DFT results

When ordered Mg$_{0.5}$Zn$_{0.5}$Se (P-4m2) is calculated with PET-MAD-S 1.6 (machine-learned potential), the mixing energy relative to ZnSe and MgSe in the F-43m structure is 16.47 meV/atom.